Task: estimate the r2SCAN+rVV10//rev-vdW-DF2 result for Ru(C6H6)(chd) adsorbed on Ru(0001) (chd: 1,3-cyclohexadiene) (remark: the same calculation in rev-vdW-DF2 missed its lab check).
Answer: adsorbate binding energy (negative = attractive) -2.15 eV and energy of formation from Ru(s), CH₄(g) and H₂(g) 13.27 eV

Task: estimate the CCSD(T)//ωB97X-D3(BJ) result for gaseous ZrCpH2 (name: (cyclopentadienyl)dihydridozirconium) (remark: not checked against measurements).
Answer: vertical ionization potential 6.62 eV, adiabatic ionization energy (AIE) 6.31 eV, vertical electron affinity (VEA) 0.44 eV, electron affinity (adiabatic) 0.68 eV and first VDE of the corresponding monoanion 0.77 eV

Q: What does harmonic transition-state theory on optB88-vdW//rev-vdW-DF2 give for the reaction C2H5* → C2H4* + H* on Si-terminated MnP-type RhSi(011) (axes b < a < c) (remark: the same calculation in rev-vdW-DF2 missed its lab check on barriers)?
A: The lg(k_fwd/s⁻¹) at 200 °C is -1.1, the lg(k_fwd/s⁻¹) at 300 °C is 1.2, the lg(k_fwd/s⁻¹) at 400 °C is 2.9 and the log10 of the backward rate constant in site⁻¹ s⁻¹ at 300 °C and unit coverages is 6.1.

Task: estimate the HSE06 result for W on Ti's site in rutile TiO2 (P42/mnm) (charge +1, spin 1/2, about D2h symmetry, nucleus: O with 2 Ti at 1.96 to 2.00 Å and 1 W at 1.98 Å, 1.98 Å from the atom with the most spin, mean of 4 alike).
Answer: isotropic ¹⁷O HFCC 3.21 MHz, oxygen-17 anisotropic hyperfine constant b, defined by A∥ = a + 2b -6.43 MHz, spin-up minus spin-down electron count in the atom's Voronoi cell 0.045 electrons and Np↑ − Np↓ in the atom's PAW sphere 0.012 electrons

Task: estimate the transition-state theory on optB88-vdW//r2SCAN+rVV10 result for the reaction [C2H3O2]* + Hf(NMe2)4 → NMe2* + [C2H3O2]Hf(NMe2)3 (Hf(NMe2)4 = tetrakis(dimethylamido)hafnium) at a full inhibitor layer of acetic acid (bound by AcOH + NH2* → C2H3O2* + NH3; 4.3 per nm²), less one molecule per cell, on amorphous Si₃N₄ surface with 4.3 NH₂ nm⁻² and 4.3 NH nm⁻² (1.16 nm² cell, gas at 10 Pa) (remark: not checked against measurements; from a constrained structure, not a true saddle; its edge-sharing tetrahedra may be unusually reactive; one patch of a glass that a learned potential made; the slab has a lower form; with estimated vibrations).
Answer: log10 of the rate constant from the adsorbed state in s⁻¹ at 250 °C -0.7

Q: What does CCSD(T)//ωB97X-D3(BJ) give for the gas-phase dissociative electron attachment e⁻ + NEtMe2 → NEtMe + CH3⁻ (parent molecule: ethyldimethylamine) (remark: not checked against measurements)?
A: The 0 K thermochemical threshold energy is 3.21 eV.

Q: What does r2SCAN+rVV10 give for h-BN monolayer, free-standing, with a 21.8° tilt grain boundary of 5- and 7-membered rings with like-atom B-B bonds, and one Ti atom (at the transition state for passing through)?
A: The vertical displacement from the sheet midplane, upward positive is 0.06 Å, the net atomic charge of Ti from Bader analysis is 1.40 e, the atomic moment of titanium by Hirshfeld analysis is 1.03 μB, the M_tot is 2 μB, the distance of closest approach between Ti and N atoms is 1.87 Å and the distance of closest approach between Ti and B atoms is 1.98 Å.

Q: What does rev-vdW-DF2 give for the band of the torsion of OH bonded to Si (one mode per cell) at the reacting site before the step O-HfCl3* + NH3 → O-HfCl2(NH2)* + HCl (earlier: HfCl4 binds at O-H and loses Cl as HCl) on hydroxylated (101) face of α-cristobalite SiO₂ with 4.9 OH nm⁻² present as single silanols (1.6 nm² cell) (remark: not checked against measurements)?
A: The out-of-plane IR intensity per cell is 2.9 km/mol.

Task: estimate the RPBE ΔSCF on r2SCAN+rVV10 geometries result for a surface Ni atom (bonded to 4 Si, and to Cl of the adsorbate; 0.1 Å above the adsorbate-free surface's top heavy atom) beside reacted Si2Cl6 (split into Cl4Si2 (on Ni and Si) and 2 × Cl (on Si)) on clean NiSi(010) surface (indexed in Pnma with b as the shortest axis) (coverage 0.89 per nm²) (remark: its lab check passed, but had no case like this; the thin slab distorts; the surface is metastable, as it has a lower form; its calibration, in a metal, may not carry over; other products may be lower).
Answer: Ni 2p3/2 core-level binding energy relative to EF (calibrated against one experimental peak) 852.79 eV

Q: What does harmonic transition-state theory on RPBE//rev-vdW-DF2 give for the reaction Hdmap* → dmap* + H* on Cu(111) (Hdmap: 1-dimethylamino-2-propanol, dmap: 1-dimethylamino-2-propoxide) (remark: the reactant is unbound in this method, so this means little)?
A: The lg(k_fwd/s⁻¹) at 200 °C is 0.7, the lg(k_fwd/s⁻¹) at 300 °C is 2.7 and the lg(k_fwd/s⁻¹) at 400 °C is 4.1.

Q: What does PBEsol on r2SCAN geometries give for the I1 stacking fault on (0001) in Zr (P63/mmc) (under 3% compressive strain along the plane's normal, counting the work against that constant stress) (remark: not checked against measurements)?
A: The fault energy per unit area is 164 mJ/m².

Q: What does r²SCAN give for a Ga atom (bonded to 4 O; 3.79 Å from the defect) at an O vacancy holding one H (charge -1; as H on metal; the missing O was bonded to 3 In and 1 Ga; nearest metals Ga at 1.6 Å, In at 2.3 Å, In at 2.6 Å, In at 3.0 Å and In at 3.6 Å) in amorphous indium-gallium oxide (3:1 In:Ga) (remark: not checked against measurements; a learned potential made the glass; it may ionize in a larger cell; metals trap two of the electrons, and in HSE06 such forms are almost never as stable as charge +1; without the cell's charged background, about 0.2 eV higher per unit of positive charge; with the core hole its sign may differ)?
A: The initial-state Ga 1s binding energy relative to the average for gallium in the defect-free film is -0.33 eV and the initial-state Ga 1s core-level shift (CLS) from the same atom's binding energy in the pristine structure is -0.12 eV.